Computed values

niobium tungsten chloride (NbWCl8) [C2, monoclinic] by rev-vdW-DF2 → volume per atom 23.3 Å³/atom
KH4MnO2Cl3 [P-1] by GGA-PBEsol → a-axis lattice constant 6.295 angstrom, unit cell dimension b 6.898 angstrom, c-axis lattice parameter 9.159 angstrom
Ba2In2O5 [Pmm2], neutral In vacancy (4-fold site), 36-atom cell by r2SCAN+D4 (remark: doubtful: the moment doesn't fit the electron count, so bands are partly filled on this k-mesh) → net magnetic moment of the simulation cell (spin only) 2.332 μB, maximum spin magnetic moment on a single atom 0.712 μB
La8PtAu2 intermetallic [C2/m, monoclinic], (110) facet, 15.0 Å film by r2SCAN+D3(BJ) (remark: doubtful: it includes the strain energy of another functional's geometry) → E_surf 1.05 J m⁻²
double perovskite UMgBa2O6, potassium-for-barium substitution (K_{Ba}), 1 in 8 by GGA-PBEsol → substitution energy E_sub 4.12 eV
ordered Mg0.5Zn0.5Pb3S4 [P-1, triclinic] by GGA-PBEsol (remark: doubtful: the cell and its end members may not have kept one structure) → ΔE_mix vs. C2/m MgPb3S4 and C2/m ZnPb3S4 1.175 meV/atom
Sr5N2Se2 (110) surface [C2/m, monoclinic], 9.2 Å film by LDA (remark: doubtful: it includes the strain energy of another functional's geometry) → E_surf 0.64 J m⁻²
HfSbTe [Immm, orthorhombic] by AM05 → calculated band gap 0.00 eV
LiAgMn2TiSe6 [P312] by WC → density of states within about 0.4 eV of the Fermi energy 0.506 states/eV per atom, electron spin polarization in an energy window around EF 42.56 %, maximum spin magnetic moment on a single atom 3.772 μB
Mg2Pt3Al intermetallic [Cmmm, orthorhombic] by r²SCAN → a-axis lattice constant 4.131 angstrom, unit cell dimension b 12.39 angstrom, c-axis lattice parameter 7.057 angstrom
Ti4WRu3 intermetallic [P4/mmm, tetragonal], (110) facet, 4.3 Å film by r²SCAN → ⟨dNN⟩ 2.496 angstrom, slab thickness d between the centres of the outermost atoms 2.293 angstrom, minimum nearest-neighbour distance 2.479 angstrom
ruthenium gallium boride (Ru2GaB) [P21/m, monoclinic], silicon-for-gallium substitution (Si_{Ga}), 1 in 8 by GGA-PBEsol → substitution energy E_sub -0.53 eV
chalcostibite CuSbS2 [Pnma], Ga substituting for Sb, 1 in 8 by r²SCAN → substitution energy E_sub -0.63 eV
Sc3Pd2Ni intermetallic [P4/mmm, tetragonal] by r2SCAN+SOC → density of states within about 0.4 eV of the Fermi energy 0.641 states/eV per atom
ordered Ba0.5Ca0.5 (100) surface [P4/nmm, tetragonal], 7.0 Å film by r²SCAN → E_surf 0.41 J m⁻²
rhodium manganese selenide (RhMnSe4) [P2/m, monoclinic], two-dimensional crystal, 1 layer by HSE (remark: doubtful: this k-mesh is coarse for a metal) → WF 5.77 eV
RhPdZnAl intermetallic [P4mm, tetragonal] by BEEF-vdW → density of states within about 0.2 eV of the Fermi energy 0.322 states/eV per atom, mean carrier speed at the Fermi energy 5.809 10⁵ m/s
scandium silver titanium selenide (ScAgTiSe4) [Imma, orthorhombic] by TM → calculated band gap 0.00 eV
BiAg2SbSe4 (110) surface [Imma, orthorhombic], 5.7 Å film by HSE12s → calculated band gap 1.72 eV
Mg2MnNi3 [P63/mmc], (10-10) surface, 4.2 Å film by GGA-PBEsol → E_surf 1.75 J m⁻²
silver indium telluride (AgInTe2) [I-42d, tetragonal] by WC → calculated highest occupied to lowest unoccupied eigenvalue gap 0.032 eV
cadmium tin selenide (Cd3SnSe4) [I-42m, tetragonal], (100) facet, 12.5 Å film by N12 (remark: doubtful: it includes the strain energy of another functional's geometry) → E_surf 0.44 J m⁻²
lead cadmium tin telluride (PbCdSnTe3) [Imm2, orthorhombic] by BEEF-vdW → density of states within about 0.2 eV of the Fermi energy 0.167 states/eV per atom
HfAuIn intermetallic [P-6m2, hexagonal], germanium-for-indium substitution (Ge_{In}), 1 in 12 by r2SCAN+SOC (remark: doubtful) → density of states within about 0.4 eV of the Fermi energy 0.416 states/eV per atom